Simulation summary

Calculations on orthorhombic In2V3Ti in Amm2 with rSCAN (remark: doubtful: it includes the strain energy of another functional's geometry) yield an energy relative to the composition-weighted average of V2In and Ti2In in their I4/mmm forms of 51.83 meV/atom.